Crystal, Space group, System, Functional, Remark, Seebeck coefficient at 600 K (doping 1e+18 per cm³) [μV/K], Seebeck coefficient at 600 K (doping 1e+19 per cm³) [μV/K], Seebeck coefficient at 600 K (doping 1e+20 per cm³) [μV/K], Seebeck coefficient at 600 K (doping 1e+21 per cm³) [μV/K]
monoclinic lithium metavanadate, "C2/c, no. 15", free carriers (electrons), HSE06 with spin–orbit coupling, "The electrons are so heavy that they may hop rather than move in bands, which the calculation assumes", -802, -604, -406, -211